At the PBEsol level, SrMgAu2Ga2 [C2/m] shows a volume of 21.1 Å³ per atom.

According to MEAM (force field), Mn3Fe4 [I4/mmm] has a shear modulus (Hill average) of 68.83 GPa, a Young's modulus (Hill average) of 179.2 GPa, an elastic constant C11 of 202.9 GPa, an elastic constant C12 of 127.3 GPa, an elastic constant C13 of 120.6 GPa and an elastic constant C33 of 214.1 GPa.

At the optB86b-vdW level, WFe2Al(110) [P4/mmm] (4.0 Å thick film) (remark: doubtful) shows a work function of 4.79 eV.

At the HSE12+SOC level, P substituting for N in Ta4Al2CN [P-3m1] (1 in 4) shows a density of states within about 0.4 eV of the Fermi level of 0.240 states/eV per atom.

At the HSE06 level, the (10-10) surface of NbMo6 [R-3] (3.4 Å film) (remark: doubtful: it includes the strain energy of another functional's geometry) shows a surface energy of 3.30 J/m².

At the PET-MAD-S 1.6 (machine-learned potential) level, Mo2CSi [P-6m2] shows a lowest optical phonon at the zone centre (negative if imaginary) of 179.1 cm⁻¹.

According to r2SCAN0, a neutral iodine vacancy (next to 2 Ca and 1 Cd) in Ca2CdI6 [C2/m] (27 atoms per supercell) has a theoretical gap between filled and empty levels of 1.839 eV, a net spin moment of the cell of 1 μB and a largest spin moment on one atom of 0.374 μB.

According to LDA, a neutral manganese vacancy (12-fold site) in TiMn12 [C2/m] (26 atoms per supercell) has a density of states within about 0.4 eV of the Fermi level of 1.345 states/eV per atom.

At the PBEsol level, the neutral palladium self-interstitial in Pd2SnSe3 [P-3] (36 atoms per supercell, pure elements as reference) shows a formation energy of -0.42 eV.

At the LDA level, Zn2SnGeP4 [I-4] (remark: doubtful: it includes the strain energy of another functional's geometry) shows a formation energy of -0.19 eV per atom.

At the PBEsol level, a (100)-cut slab of VW (~8 Å thick) shows a theoretical band gap of 0.00 eV.

According to r²SCAN, a neutral lanthanum vacancy in KLaTi2O6 [Imm2] (40 atoms per supercell, pure elements as reference) has a formation energy of 12.49 eV.

According to PBEsol, a neutral calcium vacancy in cubic Laves phase CaRh2 (supercell of 24 atoms, under calcium-rich conditions) has a formation energy of 3.73 eV.

According to HSE06+D3(BJ), iodine-site selenium (site 1 of 2) in S4O15I2 [P1] (25% Se doping) (remark: doubtful: differences from other cells or methods may come from unequal k-meshes, smearings or other settings) has a largest spin moment on one atom of 0.273 μB.

According to PBEsol, a neutral sodium vacancy (6-fold site) in Na2CaP2O7 [P-1] (48 atoms per supercell) has a theoretical widest gap near the Fermi level of 5.111 eV and a theoretical gap between filled and empty levels of 0.000 eV.

At the GAM level, Ca5Pd4Ag(101) [P4/mmm] (13.7 Å thick film) shows a work function of 3.25 eV.